Computed values

## Mn2GeI6 in P-31m
r2SCAN+rVV10 results
mean atomic volume: 34 A^3/atom

## LaCu2BiO2Se2 in Cmm2, no. 35
r²SCAN results
mean atomic volume: 18 A^3/atom

## Ba6MgCu in I4/mmm, no. 139
r2SCAN+SOC results
mean atomic volume: 51 A^3/atom

## Y4Ru4Ga in C2/m, no. 12
SevenNet-0 (machine-learned potential) results
mean atomic volume: 21 A^3/atom

## PbSnS2 in Amm2, no. 38
rev-vdW-DF2 results
mean atomic volume: 25 A^3/atom

## AuGaS2 in I-42d, no. 122
r²SCAN results
mean atomic volume: 21 A^3/atom

## SrCoPdO6 in P-31m, no. 162, +1% uniaxial strain along [0001]
PBEsol results
mean atomic volume: 13 A^3/atom

## TaIr2 in Fd-3m, no. 227
revTPSS results
mean atomic volume: 16 A^3/atom

## LiAg2TaSe4 in I-4, -4.5% uniaxial strain along [100]
HSE06 results
mean atomic volume: 26 A^3/atom

## Mo4CoNi3Si4 in Pm, no. 6
r²SCAN results
mean atomic volume: 13 A^3/atom

## Cr2TaMoC4 in Pmm2
r²SCAN results
mean atomic volume: 10 A^3/atom

## magnesium gallium selenide in R3m, no. 160
PBEsol results
mean atomic volume: 23 A^3/atom

## Ti3TaAl2N2 in P-3m1, P-3m1 order with 0% unlike pairs
r²SCAN results
mean atomic volume: 13 A^3/atom

## Hf2GeSi2 in P4/mbm
OFR2 results
mean atomic volume: 17 A^3/atom

## MoCu4 in I4/m, no. 87
r²SCAN results
mean atomic volume: 12 A^3/atom

## Zr3MnPd4 in P4/mmm
PBEsol results
mean atomic volume: 16 A^3/atom